Simulation summary

formula & symmetry & method & calculated E$_{gap}$ [eV] \\
\hline
TiSnTe4 & I-4 & LMBJ & 0.3 \\